DFT results

We ran DFT-r2SCAN on tetragonal Cu3ZnGa2 intermetallic [No. 123] (on the lattice of Ir3ZnGa2) and found that its density of states within about 0.2 eV of the Fermi energy is 0.234 states/eV per atom.

When rhombohedral ordered InAs0.25Sb0.75 [No. 160] (on the lattice of In4PSb3) is calculated with DFT-HSE06, the density of states within about 0.2 eV of the Fermi energy is 0.023 states/eV per atom.